[DFT (PBEsol)] NaZnHCl2 (Pmmm, orthorhombic), at p = 15 GPa: hole effective mass (harmonic mean over directions) = 0.920 mₑ
[PET-OMat-S (machine-learned potential)] Pd2AuIn2 (P3m1, trigonal): heat of formation = -0.4 eV per atom
[HSE06@PBE] YAl2N3 (Cmc2_1, orthorhombic), +2% uniaxial strain parallel to [010]: calculated minimum direct energy gap = 3.713 eV
[r²SCAN+D3(BJ)] Al2TeSe (P3m1): hole effective mass (harmonic mean over directions) = 0.431 mₑ
[DFT (PBEsol)] Cs4LiFeBr8 (P4/mmm), +1.5% biaxial strain in the (001) plane: volume = 43 Å³ per atom
[GW (G0W0 from PBE)] rock-salt LiCl (Fm-3m, cubic), (001)-plane biaxial strain: +1%: calculated band-gap energy = 9.0 eV [measured: unstrained LiCl (rock salt, Fm-3m): band gap = 9.4 eV (mostly low-temperature values)]
[DFT (PBE)] CdIn (P-6m2, hexagonal) (remark: doubtful): mean Fermi velocity ⟨v_F⟩ = 12.66 10⁵ m/s
[AM05] MgZrS3 (P1): heat of formation = -1.4 eV per atom